[transition-state theory on ωB97M-V//r2SCAN+rVV10] amorphous SiO2 with 4.1 OH per nm², reaction O-[C5H13O2Si]* + Hf(OtBu)4 → O-Hf(OtBu)3* + [C5H13O2Si]OtBu (Hf(OtBu)4 = tetrakis(tert-butoxo)hafnium) at a full inhibitor layer of trimethoxy(propyl)silane (bound by Si(nPr)(OMe)3 + H* → SiC5H13O2* + CH4O; 2.8 per nm²), less one molecule per cell,, 1.45 nm² cell, gas at 10 Pa (remark: not checked against measurements; an unconfirmed saddle; crowded by its periodic images; one patch of a glass that a learned potential made; the separated products may be too high; the slab has a lower form; with estimated vibrations): log10(net TOF / s⁻¹) at 150 °C, without competing reactions = -20.8, log10(net TOF / s⁻¹) at 250 °C, without competing reactions = -18.5, log10(net TOF / s⁻¹) at 350 °C, without competing reactions = -17.0
[transition-state theory on optB88-vdW//r2SCAN+rVV10] clean TiN (100) facet, reaction NMe3 → C3H8N* + H* (by C-H scission, with the H going to the surface's N; NMe3 = trimethylamine), at a gas pressure of 10 Pa, in a 1.16 nm² simulation cell (remark: r2SCAN+rVV10 missed its lab check on sticking probabilities; the product can fall back, so it assumes a further step that takes 1 s; with estimated vibrations): log10(net TOF / s⁻¹) at 150 °C, without competing reactions = -17.5, log10(net TOF / s⁻¹) at 250 °C, without competing reactions = -16.6, log10(net TOF / s⁻¹) at 350 °C, without competing reactions = -16.0, log10(net TOF / s⁻¹) at 450 °C, without competing reactions = -15.6
[transition-state theory on optB88-vdW//r2SCAN+rVV10] bare W(110) slab, reaction Hf(MeCp)2Me(OMe) → Hf(MeCp)2(OMe)* + Me* (Hf(MeCp)2Me(OMe) = methoxo(methyl)bis(methylcyclopentadienyl)hafnium) at a full inhibitor layer of acetic acid (bound by AcOH → C2H3O2* + ½ H2; 7.4 per nm²), at a gas pressure of 10 Pa, in a 1.48 nm² simulation cell (remark: not checked against measurements; from a constrained structure, not a true saddle; its electronic state is in doubt; the final products' energy is unknown; with estimated vibrations): log10(net TOF / s⁻¹) at 150 °C, without competing reactions = -78.8, log10(net TOF / s⁻¹) at 250 °C, without competing reactions = -64.8, log10(net TOF / s⁻¹) at 350 °C, without competing reactions = -55.2
[transition-state theory on HSE06-D3(BJ)//r2SCAN+rVV10] amorphous Si3N4 with 4.3 NH2 and 4.3 NH per 100 Å² of surface, reaction [C6H4N3]* + HfCl4 → Cl* + [C6H4N3]HfCl3 at a full inhibitor layer of benzotriazole (bound by benzotriazole + NH2* → C6H4N3* + NH3; 3.4 per nm²), less one molecule per cell,, at a gas pressure of 10 Pa, in a 1.16 nm² simulation cell (remark: not checked against measurements; an unconfirmed saddle; its edge-sharing tetrahedra may be unusually reactive; one patch of a glass that a learned potential made; the slab has a lower form; with estimated vibrations): log10(net TOF / s⁻¹) at 150 °C, without competing reactions = -1.0, log10(net TOF / s⁻¹) at 250 °C, without competing reactions = 2.9, log10(net TOF / s⁻¹) at 350 °C, without competing reactions = 3.5
[transition-state theory on r2SCAN+rVV10] amorphous Al2O3 with 7.2 OH per nm², reaction O-H* + MoCl5 → O-MoCl4* + HCl at a full inhibitor layer of pyrrole (bound by pyrrole + OH* → C4H4N* + H2O; 2.7 per nm²), 1.11 nm² cell, gas at 10 Pa (remark: not checked against measurements; from a constrained structure, not a true saddle; one patch of a glass that a learned potential made; the separated products may be too high; the slab has a lower form; the true top may be higher; with estimated vibrations): log10(net TOF / s⁻¹) at 250 °C, without competing reactions = 4.1, log10(net TOF / s⁻¹) at 400 °C, without competing reactions = 3.9, log10(net TOF / s⁻¹) at 550 °C, without competing reactions = 3.2
[transition-state theory on r2SCAN+rVV10] bare Cu(111) slab, reaction Hf(NEtMe)4 → Hf(NEtMe)3* + NEtMe* (Hf(NEtMe)4 = tetrakis(ethylmethylamido)hafnium) at a full inhibitor layer of acetylacetone (enol) (bound by Hacac → C5H7O2* + ½ H2; 2.7 per nm²), less one molecule per cell,, at a gas pressure of 10 Pa, in a 1.48 nm² simulation cell (remark: not checked against measurements; an unconfirmed saddle; the inhibitors move aside, over an unknown barrier; the product can fall back, so it assumes a further step that takes 1 s; with estimated vibrations): log10(net TOF / s⁻¹) at 150 °C, without competing reactions = -17.0, log10(net TOF / s⁻¹) at 250 °C, without competing reactions = -17.0, log10(net TOF / s⁻¹) at 350 °C, without competing reactions = -16.9
[transition-state theory on optB88-vdW//r2SCAN+rVV10] bare Ru(0001) slab, reaction HfCp(OMe)3 → C8H13HfO3* + H* (by C-H scission; HfCp(OMe)3 = (cyclopentadienyl)trimethoxohafnium) at a full inhibitor layer of aniline (bound by aniline → C6H6N* + ½ H2; 1.9 per nm²), less one molecule per cell,, at a gas pressure of 10 Pa, in a 1.57 nm² simulation cell (remark: not checked against measurements; assumes that the H is carried off; with estimated vibrations): log10(net TOF / s⁻¹) at 150 °C, without competing reactions = 4.1, log10(net TOF / s⁻¹) at 250 °C, without competing reactions = 4.0, log10(net TOF / s⁻¹) at 350 °C, without competing reactions = 3.0
[transition-state theory on optB88-vdW//r2SCAN+rVV10] amorphous HfO2 with 6.7 OH per 100 Å² of surface, reaction [C2H5O]* + Ru(tmm)(CO)3 → [C2H5O]Ru(tmm)(CO)2* + CO (Ru(tmm)(CO)3 = tricarbonyl(trimethylenemethane)ruthenium) at a full inhibitor layer of ethanol (bound by EtOH + OH* → C2H5O* + H2O; 5.9 per nm²), less one molecule per cell,, at a gas pressure of 10 Pa, in a 1.19 nm² simulation cell (remark: not checked against measurements; a higher saddle may lie on the way; from a constrained structure, not a true saddle; one patch of a glass that a learned potential made; the constraint may raise the top; with estimated vibrations): log10(net TOF / s⁻¹) at 150 °C, without competing reactions = -30.8, log10(net TOF / s⁻¹) at 250 °C, without competing reactions = -25.0, log10(net TOF / s⁻¹) at 350 °C, without competing reactions = -21.1